Pb<sub>2</sub>MgSSe<sub>2</sub> (11-20) [P3m1, No. 156], 10.2 Å film / DFT-PBEsol / valence band maximum below the vacuum level: 4.54 eV
ordered Hf<sub>0.875</sub>Ti<sub>0.125</sub>C [P4/mmm, No. 123], B on the C site (site 1 of 4), 1 in 16 / DFT (r2SCAN) / substitution energy: 1.44 eV
ZnCu<sub>2</sub>SiS<sub>3</sub>Se (010) [Cm, No. 8], 14.8 Å film / hybrid DFT (HSE06) / valence band maximum below the vacuum level: 6.33 eV
MgGeP<sub>2</sub> [I-42d, No. 122], Pt on the Mg site, 1 in 8 / M06-SX / computed HOMO-LUMO energy gap ΔE<sub>HL</sub>: 0.962 eV
ScSiGeTaO<sub>8</sub> [I-4m2, No. 119], Zr on the Ta site, 1 in 4 / optB88-vdW (remark: doubtful: it includes the strain energy of another functional's geometry) / substitution energy: 0.22 eV
TiCoSi [P-62m], Cd substituting for Si (next to 3 Co and 6 Ti), 1 in 9 / DFT (r2SCAN) / a: 6.050 Å / lattice parameter c: 3.707 Å / average of the 9 shortest interatomic distances from the doping site: 2.633 Å / per-atom volume change ΔV/V<sub>0</sub>: 2.716 %
Cr3Si-type PtMo<sub>3</sub>, Pd on the Mo site, 2.08% Pd / optPBE-vdW (remark: doubtful) / near-Fermi-level density of states (DOS, window half-width ≈ 0.4 eV): 1.006 states/eV per atom
YPt2Al [R-3m] / r2SCAN+SOC / near-Fermi-level density of states (DOS, window half-width ≈ 0.4 eV): 0.446 states/eV per atom
RhIr<sub>2</sub> (001) [Immm, No. 71], 16.2 Å film / DFT (LDA) / near-Fermi-level density of states (DOS, window half-width ≈ 0.2 eV): 1.328 states/eV per atom
ZnLa<sub>2</sub>Ca [P4mm, No. 99], neutral La-on-Ca antisite, 32-atom cell / DFT-PBEsol / near-Fermi-level density of states (DOS, window half-width ≈ 0.4 eV): 1.155 states/eV per atom
V<sub>2</sub>CS [R-3m, No. 166], P on the S site, 1 in 7 / TM / near-Fermi-level density of states (DOS, window half-width ≈ 0.4 eV): 0.655 states/eV per atom
Mn<sub>2</sub>SrF<sub>6</sub> (10-11) [P-31m, No. 162], 7.0 Å film / HISS / computed band gap: 5.51 eV